the gas-phase dissociative ionization e⁻ + tBu-amd → (CH3)2CNC(CH3)NC(CH3)3 + CH3⁺ + 2 e⁻ (parent molecule: the neutral radical of the N,N'-di-tert-butylacetamidinato ligand) was studied in ωB97M-V//ωB97X-D3(BJ) (remark: not checked against measurements), where its 0 K thermochemical threshold energy equals 10.45 eV. the gas-phase dissociative ionization e⁻ + MoEtCl → MoCl⁺ + C2H5 + 2 e⁻ was studied in r2SCAN-D4//ωB97X-D3(BJ) (remark: not checked against measurements), where its 0 K thermochemical threshold energy equals 10.68 eV. Within ωB97M-V//ωB97X-D3(BJ), the gas-phase dissociative ionization e⁻ + MoBr(CO)3 → MoBr(CO)2 + CO⁺ + 2 e⁻ (remark: not checked against measurements; a ground state's spin is unsure) is found to have a 0 K thermochemical threshold energy of 15.89 eV. Within B2GP-PLYP-D3(BJ)//ωB97X-D3(BJ), the gas-phase dissociative electron attachment e⁻ + WO2(OH)(OtBu) → WO2(OH)⁻ + OtBu (remark: not checked against measurements) is found to have a 0 K thermochemical threshold energy of 2.93 eV.